First-principles data

MACE-MPA-0 (machine-learned potential) run on GaIn3Sc4O12 (P-1) finished: volume per atom = 12 Å^3/atom